DFT results

formula, case, theory, surface formation energy [J/m2]
R-Nb2O5 (110) surface, 3.7 Å thick, r2SCAN, 0.7